Simulation summary

When the reaction C2H3O2* + H2 → AcOH + H* at a full inhibitor layer of acetic acid (bound by AcOH + OH* → C2H3O2* + H2O; 6.7 per nm²) on amorphous HfO2 film surface with an areal OH density of 6.7/nm² (simulation cell cross-section 1.19 nm²) is calculated with HSE06-D3(BJ)//r2SCAN+rVV10 (remark: r2SCAN+rVV10 missed its lab check on layers' densities and losses; one patch of a glass that a learned potential made), the reaction energy from the separated reactants to the adsorbed products is 1.60 eV, the overall energy change of reaction from isolated reactants to isolated products is 2.25 eV and the energy cost of desorbing the volatile by-product is 0.66 eV. When an In atom (with a share of the trapped electrons; neighbours O at 2.18, 2.23, 2.27, 2.29 and 2.42 Å; nearest metal Ga at 2.64 Å; 2.75 Å from the defect) at interstitial H (charge -1; as a hydroxyl; nearest metals Zn at 2.3 Å, Ga at 2.4 Å, Ga at 2.4 Å, In at 2.8 Å and In at 2.9 Å) in amorphous In-Ga-Zn oxide (In:Ga:Zn = 2:2:1) is calculated with LAK on r2SCAN geometries (remark: such values missed their lab check, which had only other elements; a learned potential made the glass; it may ionize in a larger cell; metals trap two of the electrons, and in HSE06 such forms are almost never as stable as charge +1), the ¹¹⁵In NQCC (C_Q) is -294 MHz and the electric-field-gradient (EFG) asymmetry η is 0.27.